Computed values

formula, symmetry, system, method, mean electron mass [m_e]
monoclinic C8H7SbS2, P21, -, r2SCAN+D3(BJ), 1.15
tetragonal ordered In0.5Al0.5Se, I-42d, pressurized to 2 GPa, WC, 0.30